Calculated properties

We ran r2SCAN meta-GGA on the Cu_Zn defect in cubic perovskite potassium zinc fluoride [Pm-3m] (substitution level 1/8) and found that its calculated largest spacing between adjacent energy levels near the Fermi level is 2.882 eV and its calculated HOMO-LUMO energy gap ΔEHL is 0.000 eV.